hybrid DFT (HSE06) run on HfO2-covered Si(001), added Cl atom (bonded to 1 Si at 2.08 Å; 1.3 Å into the amorphous HfO2 from the interface) at a Si dangling bond (backed by three Si) with added Cl (charge 0; 0.3 Å into the amorphous HfO2 from the interface) in a stack (remark: one small model of the interface) finished: ground-state intrinsic atomic orbital (IAO) charge on the chlorine atom = -0.24 e
hybrid DFT (HSE06) run on SiO2 on the {0001} faces of 4H-SiC (structural model 4), added Cl atom (bonded to 1 C at 1.79 Å; 0.9 Å into the amorphous SiO2 from the interface at the Si face (0001) of 4H-SiC) at a C dangling bond (backed by three C, a C on a Si site of the top layer) with added Cl (charge 0; at the interface at the Si face (0001) of 4H-SiC) in a stack (remark: one small model of the interface) finished: ground-state intrinsic atomic orbital (IAO) charge on the chlorine atom = -0.03 e
hybrid DFT (HSE06) run on SiO2 on InGaZnO4 (both amorphous), added Cl atom (bonded to 1 Si at 2.14 Å and 1 Ga at 2.57 Å with an angle of 112°; 0.6 Å into the amorphous InGaZnO4 from the interface) at an O vacancy with added Cl (charge +1; 0.6 Å into the amorphous InGaZnO4 from the interface) in a stack (remark: one small model of the interface; includes a wider rearrangement of the stack) finished: ground-state intrinsic atomic orbital (IAO) charge on the chlorine atom = -0.17 e